Simulation summary

According to r²SCAN, Mn1 Ta5 (Cmmm, No. 65) (-4.5% isotropic strain within the (001) plane) has a volume per atom of 16 A^3/atom.